{"compound": "amorphous InGaZnO4 quenched at 270 K/ps", "system": "O atom (bonded to 2 Ga and 1 Zn; 3.24 Å from the defect) at an O vacancy holding one H (charge -1; as H on metal; the missing O was bonded to 2 In and 1 Ga; nearest metals Zn at 1.7 Å, In at 2.0 Å, In at 2.5 Å, Zn at 3.0 Å and Ga at 3.5 Å)", "method": "r²SCAN", "remark": "such values missed their lab check; a learned potential made the glass; it may ionize in a larger cell; metals trap two of the electrons, and in HSE06 such forms are almost never as stable as charge +1", "¹⁷O C_Q [MHz]": 5.40, "quadrupolar asymmetry": 0.22}
{"compound": "3C-carborundum", "system": "Sr_{Si}, with the pure elements as reservoirs", "method": "HSE", "remark": "not checked against measurements", "defect formation energy at the valence band maximum (q = -2) [eV]": 11.76}
{"compound": "LuRhSn", "space_group": "P-62m, no. 189", "system": "r2SCAN structure", "method": "r²SCAN + spin-orbit coupling + Boltzmann transport with a constant relaxation time", "remark": "the same calculation in r2SCAN missed its lab check on Hall coefficients for a constant mean free path", "ordinary RH at 295 K (H ∥ a, low-field limit, negative if electron-like) [×10⁻¹⁰ m³/C]": 1.83, "low-field ordinary RH (295 K, H ∥ c) [×10⁻¹⁰ m³/C]": 9.80, "orientation-averaged normal Hall coefficient at 295 K (low field, negative for n-type conduction) [×10⁻¹⁰ m³/C]": 4.49}
{"compound": "adsorbate-free Mo(110) surface", "system": "ordered monolayer of the alcohol C12H26O (R-OH → RO* + ½ H2, R = dodecyl), 4.77 molecules per nm², 1 per cell", "method": "r²SCAN+rVV10 on rev-vdW-DF2 geometries", "remark": "not checked against measurements", "SAM formation energy per molecule vs the unfunctionalized surface and gas-phase precursor (negative if exothermic) [eV]": -2.67, "work function of the bare surface [eV]": 4.76}
{"compound": "one Rh atom on free-standing monolayer 1T-PtSe2 with two Se vacancies, one in each face and as close as they can be", "method": "HSE06+rVV10 on r²SCAN+rVV10 geometries", "remark": "not checked against measurements; leaving the opening costs more", "activation energy for penetration of the sheet from the site where it lands [eV]": 1.60}
{"compound": "B on Te's site in free-standing monolayer 2H-MoTe2", "method": "HSE", "remark": "such values missed their lab check", "transition level ε(+1/0) measured from the VBM [eV]": -0.01, "transition level ε(+1/0) measured down from the CBM [eV]": 1.58, "ε(+1/0) − E_vac [eV]": -5.23, "transition level ε(0/-1) measured from the VBM [eV]": 0.65, "transition level ε(0/-1) measured down from the CBM [eV]": 0.92, "ε(0/-1) − E_vac [eV]": -4.57}
{"compound": "wurtzite gallium mononitride", "system": "V_{Ga}–V_{N}, net spin 1 μB at charge -1 and 0 μB at charge -2", "method": "HSE06 + one-dimensional multiphonon theory", "remark": "the carrier changes its orbital on the way; from an extrapolated curve; other routes probably dominate; such values missed their lab check badly, and real capture can be far faster", "hole capture cross section by direct multiphonon emission at 300 K for the defect in charge state -2 [cm²]": 2.3e-19, "hole capture cross section by direct multiphonon emission at 150 K for the defect in charge state -2 [cm²]": 9.1e-20, "hole capture cross section by direct multiphonon emission at 450 K for the defect in charge state -2 [cm²]": 9.5e-19, "hole capture coefficient Cp at 300 K by direct multiphonon capture, initial charge state -2 [cm³/s]": 2.3e-12, "thermal activation energy of σp near 300 K, hole capture by the defect in charge state -2 [eV]": 0.07}
{"compound": "the reaction HCl* + O* → OH* + Cl* on Si-terminated TaSi2(10-12)", "method": "r²SCAN+rVV10//rev-vdW-DF2", "remark": "the same calculation in rev-vdW-DF2 missed its lab check; the surface itself rearranges", "activation energy relative to the separately adsorbed reactants [eV]": 0.26}
{"compound": "a free-standing (01-12) film of 8 cation layers cut from α (corundum, R-3c) Al2O3", "system": "indexed on a 4.8 × 4.8 × 13.0 Å cell, at -2% biaxial strain, bare", "method": "LDA on r²SCAN+rVV10 geometries", "remark": "not checked against measurements", "surface energy (mean of both faces, relative to the equally strained crystal) [J/m2]": 2.1, "energy relative to the bulk α (corundum, R-3c) phase without strain [meV per cation]": 398.7, "energy of the equally strained crystal that it was cut from relative to the bulk α (corundum, R-3c) phase without strain [meV per cation]": 19.4, "absolute electrostatic potential energy difference between the vacuum regions on either side of the slab [eV]": 0.00}
{"compound": "monoclinic P21/c HfO2 doped with 3.12% Te on the cation sites", "system": "stress-free, one quasi-random Hf31TeO64 cell", "method": "r²SCAN+rVV10", "Born effective charge Z* of Te (average) [e]": 5.48, "Born effective charge Z* of Hf (average) [e]": 5.15, "Born effective charge Z* of O (average) [e]": -2.58}
{"compound": "Ge-doped layered hexagonal Al0.67Sc0.33N with charge-compensating cation vacancies (Ge on 18.8%, vacancies on 6.25% of cation sites), layers held flat", "system": "stress-free, one quasi-random Al20Sc16Ge9N48 cell", "method": "HSE06 on r²SCAN+rVV10 geometries", "remark": "not checked against measurements", "energy relative to the wurtzite phase [meV per formula unit]": 120.8}
{"compound": "N2O on the 2×1 reconstructed Si(100) surface terminated by one F per dimer atom", "system": "coverage 0.85 per nm², reacted: split into N2 (unbound) and O (on Si), 1 N-O bond opened", "method": "rev-vdW-DF2//r²SCAN+rVV10", "remark": "not checked against measurements; other products may be lower", "adsorption energy with surface reaction, referenced to the gas-phase molecule (exothermic negative) [eV]": -4.89}
{"compound": "the gas-phase dissociative ionization e⁻ + BuPO3H2 → CH3CH2CH2CH2PO2OH + H⁺ + 2 e⁻", "system": "parent molecule: butylphosphonic acid", "method": "B2GP-PLYP-D3(BJ)//ωB97X-D3(BJ)", "remark": "not checked against measurements", "thermodynamic threshold energy at 0 K [eV]": 18.36}
{"compound": "gas-phase electron-impact dissociative ionization e + MoF3Cl → MoF3⁺ + Cl + 2e", "method": "B2GP-PLYP-D3(BJ)//ωB97X-D3(BJ)", "remark": "not checked against measurements", "thermodynamic threshold energy at 0 K [eV]": 12.80}
{"compound": "trimethylsilylated α-cristobalite SiO2(101) (2.4 OSiMe3/nm², 2.4 OH/nm²)", "system": "F atom (bonded to C of the surface; accepting an H bond from O) of reacted XeF2 (split into Xe (with no bond to the surface), F (on Si) and CH3F (with CH3 from the slab, with no bond to the surface)), coverage 0.61 per nm²", "method": "r²SCAN on r²SCAN+rVV10 geometries", "remark": "one of several forms of this termination; other products may be lower", "net Bader charge of the fluorine atom in the ground state [e]": -0.69, "Bader atomic charge q(F) in the core-hole final state, hole charge counted [e]": 0.05, "number of electrons gained by the adsorbate on core-hole formation from Bader analysis, which overestimates the charge transfer": 0.26}
{"compound": "a-HfSiO4", "system": "reaction Si-O + H2 → Si-H + H-O of one molecule with one Si-O bond, at one 1.61 Å bond picked as typical, with the attacked Si bonded to 4 O, and the leaving O to 2 Si at an angle of 136° to the bond, with the molecule beside it, before it reacts", "method": "r²SCAN+rVV10", "remark": "a learned potential made the glass", "q_Bader(attacked Si) [e]": 3.23, "Bader charge on the leaving O atom [e]": -1.63, "q_Bader(attacking H of the molecule) [e]": 0.03, "q_Bader(transferred H) [e]": -0.03}
{"compound": "Li-for-Ti substitution in amorphous TiN", "system": "mean over sites", "method": "r²SCAN", "remark": "not checked against measurements; a learned potential made the glass; some hops end in hardly any well; sites were chosen for an easy hop of the host's atom", "barrier to jump into a neighbouring Ti vacancy [eV]": 0.13, "vacancy-mechanism activation energy referenced to Ti self-diffusion, ΔEm − Eb with Eb positive for attraction [eV]": -0.88}
{"compound": "the gas-phase reaction In(iBu)3 → In(iBu)2 + iBu", "method": "a collision-limit estimate on PBE0-D3(BJ)", "remark": "not checked against measurements", "log10(k∞,max/s⁻¹) at 200 °C": -5.5, "log10(k∞,max/s⁻¹) at 300 °C": -0.9, "log10(k∞,max/s⁻¹) at 400 °C": 2.4}
{"compound": "bare Cu(111) slab", "system": "Zn atom (in CH3Zn; bonded to C, and to 3 Cu of the surface) of reacted ZnMe2 (split into CH3Zn (on Cu) and CH3 (on Cu)), coverage 1.14 per nm²", "method": "r²SCAN+rVV10", "remark": "other products may be lower", "r(Zn-C) [Å]": 1.94, "minimum adsorbate–substrate bond length d(Zn–Cu) [Å]": 2.46, "largest Zn(adsorbate)–Cu(surface) bond distance [Å]": 2.49, "Δz above the uppermost heavy atom of the adsorbate-free surface [Å]": 2.0}
{"compound": "amorphous indium gallium oxide with an atomic In:Ga ratio of 1:1", "system": "Ga atom (bonded to 4 O; 3.46 Å from the defect) at interstitial H (charge -1; as H on metal; nearest metals Ga at 1.8 Å, In at 2.0 Å, In at 2.7 Å, In at 3.1 Å and In at 3.4 Å)", "method": "HSE06 on r²SCAN geometries", "remark": "such values missed their lab check; a learned potential made the glass; usually not the lowest form at this charge; includes a lasting rearrangement of the glass", "C_Q (e²qQ/h) of ⁷¹Ga [MHz]": 16.6}
{"compound": "vacuum-separated ZrO2 (100) slab containing 3 cation planes and constructed from the non-centrosymmetric orthorhombic structure (space group Pca2_1)", "system": "polar axis c, bare", "method": "r²SCAN on r²SCAN+rVV10 geometries", "remark": "not checked against measurements", "E_rel of the parent crystal (reference: bulk monoclinic P21/c) [meV per cation]": 50.0}
{"compound": "Mo2C (molybdenum hemicarbide)", "space_group": "Pbcn, no. 60", "system": "r2SCAN structure, axes a < c < b", "method": "r²SCAN + Boltzmann transport with a constant mean free path", "remark": "this method missed its lab check; the bands' parts of the mean Hall coefficient nearly cancel, so unequal scattering could change even its sign", "ordinary RH at 295 K (H ∥ a, low-field limit, negative if electron-like) [×10⁻¹⁰ m³/C]": -3.19, "ordinary Hall coefficient for B ∥ b and ωcτ ≪ 1 at 295 K (RH < 0 for electrons) [×10⁻¹⁰ m³/C]": 1.24, "low-field ordinary RH (295 K, H ∥ c) [×10⁻¹⁰ m³/C]": -1.28, "orientation-averaged normal Hall coefficient at 295 K (low field, negative for n-type conduction) [×10⁻¹⁰ m³/C]": -1.08}
{"compound": "bare, unpassivated (001) surface of the C54 polymorph of TiSi2", "system": "surface Ti atom (bonded to 7 Si, and to N of the adsorbate; level with the adsorbate-free surface's top heavy atom) beside intact adsorbed N2O, coverage 0.64 per nm²", "method": "r²SCAN ΔSCF on r²SCAN+rVV10 geometries", "remark": "its lab check passed, but had no case like this; the thin slab distorts; the surface is metastable, as it has a lower form; its calibration, in a metal, may not carry over; at best metastable, as a reacted form is lower", "Fermi-referenced Ti 2p3/2 XPS binding energy calibrated to a single measured peak [eV]": 453.89}
{"compound": "(O2)_i in amorphous In–Ga–Zn–O (In:Ga:Zn = 1:1:2)", "system": "charge -1, as a superoxide ion, with O bonded to In at 2.16 Å, and O bonded to Ga at 2.28 Å, Zn at 2.43 Å", "method": "r²SCAN", "remark": "a learned potential made the glass", "d(O–O) [Å]": 1.331, "highest harmonic vibrational frequency of the defect atoms (host fixed) [cm^-1]": 1138, "average Bader effective charge of the O in question [e]": -0.42}